Simulation summary

* cesium magnesium hydride (CsMgH3) [Pnma]: DFT (r2SCAN) formation energy -0.27 eV per atom
* titanium tantalum boride (TiTaB2) [Amm2]: DFT (r2SCAN) formation energy -0.91 eV per atom
* copper zinc silicide (CuZnSi) [P63/mmc]: DFT (r2SCAN) formation energy 0.26 eV per atom
* double perovskite BiO6Sr2Y: DFT (r2SCAN) formation energy -2.67 eV per atom
* strontium tin antimonide (SrSnSb2) [I-42d]: r2SCAN+rVV10 formation energy -0.46 eV per atom
* TlAgSc2Te4 [Cmcm]: hybrid DFT (HSE06) formation energy -0.95 eV per atom
* strontium bismuth scandium oxide (Sr2BiScO6) [P21/c]: DFT (r2SCAN) formation energy -2.68 eV per atom
* As2O6Sr [P-31m]: DFT (r2SCAN) formation energy -1.93 eV per atom
* hafnium telluride (Hf3Te2) [I4/mmm]: rev-vdW-DF2 formation energy -0.60 eV per atom
* AgGaP4Si2 [I-4]: DFT (r2SCAN) formation energy -0.26 eV per atom
* G-type Nd2O7Si2: DFT (r2SCAN) formation energy -3.44 eV per atom
* chromium manganese carbide (Cr2MnC3) [P-62m], no spin: DFT (r2SCAN) formation energy 0.13 eV per atom
* palladium hafnium sulfide (Pd2HfS6) [P-3m1]: r2SCAN+rVV10 formation energy -0.75 eV per atom
* zirconium tungsten germanide (Zr4WGe3) [P-31m]: DFT (r2SCAN) formation energy -0.72 eV per atom
* Li2CuSb [F-43m]: r2SCAN+rVV10 formation energy -0.47 eV per atom
* beryllium chromium oxide (Be19CrO20) [P42/mmc]: r2SCAN+U formation energy -2.98 eV per atom
* Cu13Mg6Co4Sb3O26 [R3]: r2SCAN+U formation energy -1.52 eV per atom
* Ge2Na2PdRb4S8 [P-1]: rev-vdW-DF2 formation energy -0.97 eV per atom
* Li4O3 [P-6m2]: DFT (r2SCAN) formation energy -1.63 eV per atom
* O2TeTi2 [C2]: r2SCAN+U formation energy -2.15 eV per atom
* Ga3AlO6 [R-3]: hybrid DFT (HSE06) formation energy -2.23 eV per atom
* tantalum cobalt aluminum germanide (Ta4Co4AlGe3) [P-43m]: DFT (r2SCAN) formation energy -0.38 eV per atom
* YSiH [Cmcm]: vdW-DF-cx formation energy -0.80 eV per atom
* BrCl2Ge [C2/c]: r2SCAN+rVV10 formation energy -0.68 eV per atom